DFT results

HSE12s predicts that Sc₂Au₃In₂ (R3̄m, No. 166) has an electronic density of states near the Fermi level (within about 0.2 eV) of 0.457 states/eV per atom.
DFT (PBEsol) gives WN (Pm-3m) (+2% biaxial strain in the (001) plane) an electronic density of states near the Fermi level (within about 0.2 eV) of 0.300 states/eV per atom, a ħω_p (directional average) of 5.430 eV, an in-plane Drude plasma frequency of 5.438 eV, a c-axis Drude plasma frequency of 5.415 eV, a ρ × λ (directional average) of 11.23 10⁻¹⁶ Ω m² and an ab-plane ρ × λ of 11.28 10⁻¹⁶ Ω m².
DFT (PBEsol) predicts that Ca₄Cu₃AuGa₂ (Cm, No. 8) ((001)-plane biaxial strain: +1%) has an electronic density of states near the Fermi level (within about 0.2 eV) of 0.531 states/eV per atom, an E(ε) − E(0) of 1.544 meV per atom and a half-trace of the in-plane stress tensor (compression negative) of 1.136 GPa.
DFT (PBEsol) predicts that CuSe₂ (copper diselenide) (P6₃/mmc, No. 194) has an electronic density of states near the Fermi level (within about 0.2 eV) of 0.503 states/eV per atom, a ħω_p (directional average) of 4.370 eV, an in-plane Drude plasma frequency of 4.011 eV, a c-axis Drude plasma frequency of 5.013 eV, a ρ × λ (directional average) of 14.52 10⁻¹⁶ Ω m² and an ab-plane ρ × λ of 17.25 10⁻¹⁶ Ω m². In experiments on CuSe2 (phase not stated), the plasma energy is 5.4 eV (approximate, free-carrier part with interband transitions removed, reflectivity Drude-oscillator fit).
DFT (r2SCAN) predicts that Ba2Rh2Si3Ge3 (C2) has an electronic density of states near the Fermi level (within about 0.2 eV) of 0.398 states/eV per atom.
HISS predicts that TaNb₃Mo₄ (Pmmm, No. 47) (+0.8% [010] uniaxial strain) has an electronic density of states near the Fermi level (within about 0.2 eV) of 0.557 states/eV per atom, an E(ε) − E(0) of 0.204 meV per atom and a σ_uniaxial (tensile > 0) of 0.659 GPa.
hybrid DFT (HSE06) gives TiCu₂Ag (P4mm, No. 99) an electronic density of states near the Fermi level (within about 0.2 eV) of 0.579 states/eV per atom and a mean magnitude of the group velocity on the Fermi surface of 4.306 10⁵ m/s.
GFN1-xTB (tight binding) predicts that SiGe₄C (P3m1, No. 156) (+0.75% [11̄00] uniaxial strain) has an electronic density of states near the Fermi level (within about 0.2 eV) of 0.116 states/eV per atom, an E(ε) − E(0) of -0.048 meV per atom and a σ_uniaxial (tensile > 0) of -0.125 GPa.